YPtAs (P-6m2), (11-22) surface; DFT-r2SCAN; work function: 3.98 eV
Al3As5O12 (R3), substitutional nitrogen impurity at the oxygen site; r²SCAN, against HSE06's band edges; defect's donor level, below the conduction-band bottom: 4.04 eV; defect's acceptor level, above the valence-band top: 0.96 eV; depth of N's deepest level: 0.96 eV
Hg8Cd7PdO16 (P21/c); HSEsol; density: 9.22 g/cm³; energy above competing phases: 35 meV/atom
Mn3Fe9Si4 (Amm2), (142) surface; RPBE (remark: on the Fe side of (142), next to Fe and Mn); barrier to splitting gaseous N2 in RPBE: 0.25 eV; barrier to splitting adsorbed N2 in RPBE: 0.70 eV; transition-state energy for splitting N2 in RPBE: 0.25 eV; energy of N2's fragments side by side in RPBE: -1.29 eV